Simulation summary

r2SCAN+rVV10 predicts that initially bare tetragonal SrTiO3(001), SrO-ended, after adsorbing 5.0 HBr per nm² (1.21 nm² cell) (remark: a rebuilt layer, which a real surface needn't reach) has a number of broken back bonds in the cell of 12.

r2SCAN+rVV10 predicts that hydroxylated bixbyite Y2O3(111), with 3.1 bridging OH per nm², after adsorbing 2.1 HCl per nm² (1.94 nm² cell) (remark: a rebuilt layer, which a real surface needn't reach) has a number of broken back bonds in the cell of 3.

r2SCAN+rVV10 gives initially bare Pd(111), after adsorbing 5.1 Cl per nm² (0.79 nm² cell) (remark: its electronic state is in doubt; r2SCAN+rVV10's magnetism here may be an artefact) a number of broken back bonds in the cell of 0.

r2SCAN+rVV10 gives C54-type TiSi2(001), clean and reconstructed, after S adsorption at 7.7 nm⁻² (1.57 nm^2 surface supercell) (remark: a rebuilt layer, which a real surface needn't reach) a number of broken back bonds in the cell of 21.

r2SCAN+rVV10 predicts that the restructured bare (0001) surface of β-Si3N4 following adsorption of 5.3 hydrogen atoms per square nanometer (1.50 nm^2 surface supercell) (remark: a rebuilt layer, which a real surface needn't reach) has a number of broken back bonds in the cell of 2.